Simulation summary

crystal	system	method	remark	result
clean (100) surface of TiN	surface Ti atom (bonded to 5 N, and to C of the adsorbate; 0.1 Å above the adsorbate-free surface's top heavy atom) beside intact adsorbed CH3, adsorption density 0.86 nm⁻²	PBEsol ΔSCF on r²SCAN+rVV10 geometries	its lab check passed, but had no case like this; its calibration, in a metal, may not carry over	binding energy of the Ti 2p3/2 photoemission line (zero at the Fermi level, calibrated using one measured line) 455.03 eV
a-HfO2 and a-SiO2 between two TiN(001) electrodes (+1.7 O/nm²)	Ti atom (bonded to 5 N at 1.99 to 2.16 Å and 1 F at 2.25 Å; bonded to the added F; in the electrode's outer plane against the amorphous HfO2) at F on O's site (2.1 Å into the amorphous HfO2 from the electrode's outer plane) in a stack	r²SCAN ΔSCF	atoms' shifts narrowly missed their lab check; one small model of the interface; the stack has a lower, rebuilt form	Ti 2p3/2 CEBE (zero at EF, scale calibrated to one measured line) 455.21 eV; Ti 2p binding energy shift with respect to the average peak position within the electrode without the defect 0.08 eV